Simulation summary

* amorphous InGaZnO4, O atom (bonded to 1 Ga and 2 Zn; 3.16 Å from the defect) at interstitial H (charge +1; as a hydroxyl; nearest metals Ga at 2.4 Å, Zn at 2.6 Å, Ga at 2.6 Å, Ga at 3.1 Å and Zn at 3.1 Å): HSE06 on r²SCAN geometries (remark: such values missed their lab check; a learned potential made the glass) quadrupole coupling C_Q of ¹⁷O 4.87 MHz